Simulation summary

crystal, case, functional, remark, result
"atomic H adsorbed on hydroxylated rutile SnO2(110), with 4.7 terminal OH and 4.7 bridging OH per nm²", coverage of 0.78 nm⁻², r2SCAN+rVV10, "a self-trapped state could be lower; the gap nearly closes, so it's sensitive to the cell and method; a bond of the surface opens", nonlocal dispersion term of the adsorption energy -0.01 eV; zero-point energy change on adsorption 0.31 eV; highest harmonic wavenumber of the adsorbate 3623 cm-1
"HBr/α-Al2O3(0001) adsorption system, bare surface", "coverage 0.73 per nm², reacted: split into Br (on Al) and H (on O), 1 Br-H bond opened", r2SCAN+rVV10, -, nonlocal dispersion term of the adsorption energy -0.13 eV
XeF2 on Ru(0001) with one hcp-hollow O per four surface Ru atoms in a (2×2) arrangement, "coverage 0.99 per nm², reacted: split into Xe (on Ru) and 2 × F (on Ru), 2 Xe-F bonds opened", r2SCAN+rVV10, -, nonlocal dispersion term of the adsorption energy -0.40 eV
F2 on the 2×1 reconstructed Si(100) surface terminated by one H per dimer atom, "coverage 0.85 per nm², reacted: split into 2 × F (on Si), 1 F-F bond opened", r2SCAN+rVV10, -, nonlocal dispersion term of the adsorption energy -0.10 eV